formula, system, functional, remark, result
amorphous-phase WO3, "one Ar atom, static structure, most stable location in one simulation box, center-to-nearest-atom distance in undisturbed glass: 3.17 Å, shortest contact: Ar···O 3.24 Å", r2SCAN+rVV10, "a learned potential made the glass; its cells are open ones, with large voids", Bader charge of Ar 0.01 e; largest displacement of an atom of the glass 0.07 Å; strain energy of the glass 0.01 eV
amorphous Ga2O3, "one Ar atom, at one cell's lowest site, centred 2.26 Å from the nearest atom of the undisturbed glass, closest contact Ar to O 2.68 Å, at rest", r2SCAN+rVV10, a learned potential made the glass; bonds of the glass change, Bader charge of Ar -0.02 e; largest displacement of an atom of the glass 0.49 Å; strain energy of the glass 0.40 eV; strain energy that stays once the gas is removed 0.04 eV